Simulation summary

CuPH2Se4 (P1) by HSE => calculated E$_{gap}$ 2.18 eV
orthorhombic CaNiTa$_2$N$_4$ (Cmcm) by HSE => calculated E$_{gap}$ 0.00 eV
orthorhombic LiAg$_3$O$_2$ (Ibam) by GW (G0W0@r²SCAN) => calculated E$_{gap}$ 1.82 eV
BaHfSe3 (P-1) by HSE => calculated E$_{gap}$ 0.62 eV
rhombohedral PdGe$_2$Te$_4$ (R$\bar{3}$m) by HSE => calculated E$_{gap}$ 0.00 eV
BaO (P63/mmc) by HSE => calculated E$_{gap}$ 3.68 eV [observed: BaO (rocksalt, Fm-3m): band gap = 4.0 eV]
cubic Cs$_4$AgCa$_3$F$_{12}$ (Im$\bar{3}$m) by HSE => calculated E$_{gap}$ 2.39 eV
monoclinic Sr$_3$LaV$_3$O$_{12}$ (Cm) by HSE => calculated E$_{gap}$ 4.99 eV